| crystal | symmetry | case | experiment | functional | remark | result |
|---|---|---|---|---|---|---|
| NbTaTiC3 | Imm2 | (010) facet, d_slab = 8.8 Å | - | DFT-PBE | - | work function 3.6 eV |
| Zn6SSe5 | P3m1 | neutral V_Se (site 5 of 5), 36-atom simulation cell, with respect to the elemental phases | - | DFT-PBE | doubtful: it includes the strain energy of another functional's geometry | E_form 2.9 eV |
| HfO2 | P-3m1 | neutral O vacancy, 27-atom cell | undoped HfO2 (monoclinic, P21/c): band gap = 5.7 eV | PBE+D3(BJ) | - | theoretical largest eigenvalue gap in the neighborhood of the Fermi level 2.775 eV; theoretical gap between the highest occupied and lowest unoccupied levels 0.841 eV |
| CdO | F-43m | neutral V_Cd, supercell size: 32 atoms | - | DFT-PBE | - | mean radial displacement of the defect's first coordination shell (positive outward) 0.266 Å; largest displacement of a host atom 0.266 Å |